Calculated properties

Within optB86b-vdW on r2SCAN geometries, Sb in an interstitial position in orthorhombic TiSi₂ in #63 (remark: not checked against measurements; it pushes an atom of Si off its site) is found to have a dissolution energy of Sb, referenced to bulk Sb of 6.05 eV.
Within ωB97X-D3(BJ), the Al(CH₃)₂ + HBr abstraction channel of the gas-phase Br + AlH(CH₃)₂ reaction is found to have a reaction entropy ΔS_r (298 K, 1 bar) of 17.5 J/(mol K) and a ZPE contribution to the enthalpy of reaction of -3.0 kJ mol⁻¹.
The reaction Si-O + HBr → Si-Br + H-O of one molecule with one Si-O bond in amorphous HfSiO4 (at one 1.6 Å bond picked for a low transition state and for a low product, with the attacked Si bonded to 4 O, and the leaving O to 2 Si at an angle of 130° to the bond, with the molecule beside it, before it reacts) was studied in r2SCAN+rVV10 (remark: a learned potential made the glass; other bonds change too), where its interatomic distance from the attacked Si center to the leaving-group O equals 1.60 Å, its d(Si–Br) between the attacked atom and the Br from the molecule equals 3.41 Å, its Br(molecule)–H(transferred) distance equals 1.44 Å and its O(leaving)–H(transferred) distance equals 2.67 Å.
Within binary-encounter-Bethe (BEB) theory on G0W0 levels//ωB97X-D3(BJ), gaseous SnH3(OMe) (name: trihydrido(methoxo)tin) (remark: not checked against measurements) is found to have a Maxwellian-averaged ionization rate coefficient at an electron temperature of 2 eV of 2.1e-16 m³/s, a Maxwellian-averaged ionization rate coefficient at an electron temperature of 3 eV of 1.9e-15 m³/s, a Maxwellian-averaged ionization rate coefficient at an electron temperature of 5 eV of 1.3e-14 m³/s and a Maxwellian-averaged ionization rate coefficient at an electron temperature of 10 eV of 7.1e-14 m³/s.
The etch step (*Ge)2(*GeH)GeH + F2(g) → (*Ge)2(*GeH)GeF + HF(g) (F2 replacing H) on Ge(100)-(2×1), with one H on each dimer atom (1.28 nm² cell) was studied in HSE06-D3(BJ)//r2SCAN+rVV10 with a ωB97M-V cluster correction (remark: not checked against measurements), where its reaction energy from separated reactants to separated products equals -6.07 eV.
Within LAK on r2SCAN geometries, BAs (F-43m) with C on 1.56% of the As sites (5.7×10²⁰ cm⁻³) (periodic array of neutral dopants, at the undoped r2SCAN lattice, no spin-orbit coupling) (remark: not checked against measurements) is found to have a Fermi level depth below the valence band maximum (undoped host, rigid-band approximation, same hole concentration) of 0.249 eV and a rigid-band density of states at the Fermi level of the undoped host at the same hole concentration of 3.6e+21 per eV per cm³.
wurtzite AlN co-doped with Zn (4.17% of cation sites) and Sn (4.17% of cation sites) (stress-free, single Al₄₄Zn₂Sn₂N₄₈ special quasirandom structure, collective polarization reversal through the hexagonal-BN-like intermediate) was studied in PBEsol (remark: the same calculation in r2SCAN+rVV10 missed its lab check; real films switch at far lower fields), where its intrinsic coercive field for forward switching, from the steepest slope of the energy path equals 28.0 MV/cm and its intrinsic coercive field for backward switching, from the steepest slope of the energy path equals 28.2 MV/cm.
N diffusion along the coincidence interface of Cu(111) with N-terminated TiN(111) (4:3 supercell match, relative rotation 30°, with the strain (-2.4% and -2.4%) applied to TiN) was studied in r2SCAN (remark: this method missed its lab check; an idealized interface), where its E_seg relative to the most stable bulk Cu site (negative = bound) equals -0.03 eV.
Within DD-r2SCAN, Mg on Hf's site next to a vacancy of O in monoclinic HfO2 in P21/c (on the O site with 3 Hf neighbours at a mean 2.08 Å, net spin 0 μB at charge +2 and 1 μB at charge +1) (remark: one charge is never the lowest (negative U)) is found to have a ΔQ (+2/+1) of 5.13 amu^½ Å and a largest atomic displacement between the +2 and +1 charge states of 0.75 Å.
Within HSE06, near-interfacial O_i defect in an a-HfO₂/a-InGaZnO₄ stack (0.7 Å deep in a-InGaZnO₄ from interface 1, 1 In + 1 O bonded in charge state +1, 1 Ga + 1 In + 1 Zn bonded in charge state -2) (remark: one site in one model; the defect moves or rebonds away from this site; its depth differs with its charge) is found to have a net spin magnetic moment in charge state -2 of 0.00 μ_B, a d(O–Ga), shortest bond of the O atom, q = -2 of 1.830 Å and an IAO partial charge on O (charge state -2) of -0.98 e.
An O atom (bonded to 2 Ga and 1 Zn; 3.77 Å from the defect) at an O vacancy (charge 0; the missing O was bonded to 2 Ga and 1 Zn; nearest metals Ga at 1.5 Å, Ga at 1.6 Å, Zn at 2.4 Å, Zn at 3.1 Å and Ga at 3.2 Å) in a-GaZnO (Ga:Zn = 2:1) was studied in HSE06 on r2SCAN geometries (remark: such values missed their lab check; a learned potential made the glass), where its ¹⁷O C_Q equals 5.62 MHz.
Within CCSD(T)//ωB97X-D3(BJ), the gas-phase oxidative addition Rh(MeCp) + PH3 → RhH(MeCp)(PH2) (remark: the same calculation in ωB97M-V missed its lab check on transition metals' reaction enthalpies) is found to have a Δ_rH(298 K) of -217.9 kJ mol⁻¹.